## 4H-silicon carbide, (Cl_C–N_C) defect complex, 4H polytype, charge +2, on the C site with 4 Si at 1.88 to 1.90 Å, atom: Cl with 4 Si at 2.21 to 2.67 Å and 1 N at 2.74 Å, part of the defect
PBEsol ΔSCF on r²SCAN geometries results
remark: such values missed their lab check, which had only other elements
core-level Cl 2p binding-energy shift (relative to Cl on C's site at charge +3): -0.71 eV

## alpha-alumina (R3̄c), (C_Al–Cl_O) defect complex, charge +2, atom: Cl with 3 Al at 2.15 to 2.28 Å, 1 C at 2.60 Å and 6 O at 2.62 to 2.72 Å, part of the defect
PBEsol ΔSCF on r²SCAN geometries results
remark: such values missed their lab check, which had only other elements
core-level Cl 2p binding-energy shift (relative to Cl on O's site at charge +1): -0.85 eV

## β-Ga2O3 (C2/m), Cl on O's site next to N on O's site, charge 0, on the O site with 3 Ga at 1.84 to 1.94 Å and the O site with 4 Ga at 1.87 to 2.07 Å, atom: Cl with 3 Ga at 2.23 to 2.44 Å and 2 O at 2.82 Å, part of the defect
PBEsol ΔSCF on r²SCAN geometries results
remark: such values missed their lab check, which had only other elements
core-level Cl 2p binding-energy shift (relative to Cl on O's site at charge +1): -0.59 eV

## wurtzite AlN (P63mc), Cl on N's site, charge 0, atom: Cl with 4 Al at 2.12 to 2.36 Å and 3 N at 2.73 Å, part of the defect
r²SCAN ΔSCF results
remark: such values missed their lab check, which had only other elements
core-level Cl 2p binding-energy shift (relative to Cl on N's site at charge +2): -2.63 eV
initial-state part of the Cl 2p shift (relative to Cl on N's site at charge +2): -2.41 eV
final-state (screening) part of the Cl 2p shift (relative to Cl on N's site at charge +2): -0.22 eV

## diamond cubic silicon, (C_Si–Clᵢ) defect complex, charge +1, atom: Cl with 3 Si at 2.13 to 2.76 Å, part of the defect
PBEsol ΔSCF on r²SCAN geometries results
remark: such values missed their lab check, which had only other elements; one k-point can split like atoms by about 0.3 eV
core-level Cl 2p binding-energy shift (relative to interstitial Cl at charge +1): 0.07 eV

## baddeleyite (zirconia), (C_O–Cl_O) defect complex, charge -1, on the O site with 4 Zr at 2.15 to 2.27 Å and the O site with 3 Zr at 2.05 to 2.16 Å, atom: Cl with 4 Zr at 2.43 to 2.93 Å, 7 O at 2.60 to 3.05 Å and 1 C at 2.82 Å, part of the defect
PBEsol ΔSCF on r²SCAN geometries results
remark: such values missed their lab check, which had only other elements
core-level Cl 2p binding-energy shift (relative to Cl on O's site at charge +1): -0.64 eV